[DFT (r2SCAN)] Ge solute at the Σ3 (111)[1-10] STGB in fcc Rh, areal solute density 1/0.75 nm⁻² (remark: not checked against measurements; the host has moments that may be an artifact): FS segregation energy with the solute in its most stable site on either fracture surface, substitutional site in bulk Rh as zero (negative = bound) = -0.91 eV